Computed values

* VTeSe (space group P2/m): BEEF-vdW (remark: doubtful: it relaxed to a cell whose proportions differ from the given one's by over 8%) D(E) averaged from about 0.4 eV below to about 0.4 eV above EF 0.715 states/eV per atom, DOS spin polarization near EF 28.56 %, largest local spin magnetic moment μ_spin 1.276 μ_B, enthalpy of mixing ΔH_mix from the P-3m1 end members VTe2 and VSe2 -2.174 meV atom⁻¹
* VMoNi10 (space group P-1, #2): LDA (VWN) D(E) averaged from about 0.4 eV below to about 0.4 eV above EF 1.066 states/eV per atom
* Mg2CdSc6Ga3 (space group Cmmm): LDA D(E) averaged from about 0.4 eV below to about 0.4 eV above EF 0.764 states/eV per atom
* NbNi2 (space group Cmcm, #63): LDA D(E) averaged from about 0.4 eV below to about 0.4 eV above EF 0.676 states/eV per atom
* rhombohedral PrNiO3: PBEsol+U (remark: doubtful: the run may have ended in a false, metastable or unconverged electronic or spin state) D(E) averaged from about 0.4 eV below to about 0.4 eV above EF 0.610 states/eV per atom, DOS spin polarization near EF 99.99 %, largest local spin magnetic moment μ_spin 1.557 μ_B
* Ti2GaB3 (space group Imm2, #44): PBEsol D(E) averaged from about 0.4 eV below to about 0.4 eV above EF 0.183 states/eV per atom, polycrystalline shear modulus in the Voigt-Reuss-Hill approximation 156.1 GPa, isotropic Young's modulus in the Voigt–Reuss–Hill (VRH) scheme 372.3 GPa, maximum zone-centre phonon frequency ω_max of the modelled cell 840.3 cm^-1, isotropic Poisson ratio (VRH) 0.192, isotropic aggregate VP 8.739 km s⁻¹
* Rh2Cu3 (space group C2/m): r2SCAN D(E) averaged from about 0.4 eV below to about 0.4 eV above EF 0.800 states/eV per atom
* NiSe (nickel monoselenide) (space group P42/mmc, #131): r2SCAN D(E) averaged from about 0.4 eV below to about 0.4 eV above EF 0.692 states/eV per atom, maximum zone-centre phonon frequency ω_max of the modelled cell 313.3 cm^-1
* NiAsSe (space group Pmn21, #31): HSE06 D(E) averaged from about 0.4 eV below to about 0.4 eV above EF 0.400 states/eV per atom, polycrystalline shear modulus in the Voigt-Reuss-Hill approximation 48.62 GPa, isotropic Young's modulus in the Voigt–Reuss–Hill (VRH) scheme 127.5 GPa, maximum zone-centre phonon frequency ω_max of the modelled cell 271.6 cm^-1, isotropic Poisson ratio (VRH) 0.311, isotropic aggregate VP 5.043 km s⁻¹
* Sr2SnGe2 (space group P2/m, #10): PBEsol D(E) averaged from about 0.4 eV below to about 0.4 eV above EF 0.394 states/eV per atom
* Y3GaN (space group Pm-3m): HISS D(E) averaged from about 0.4 eV below to about 0.4 eV above EF 0.338 states/eV per atom
* Sc2Zr2Si3GeAs4 (space group Fmm2): LDA D(E) averaged from about 0.4 eV below to about 0.4 eV above EF 0.531 states/eV per atom